First-principles data

Crystal  Space group  Functional  Calculated Eg (direct) [eV]  Calculated band gap in the presence of spin-orbit coupling [eV]
Cs2KSbBr6  P21/c  r2SCAN+rVV10  3.24  3.03
Sn₂P₅O₁₅  Pc  HSE06  1.78  1.78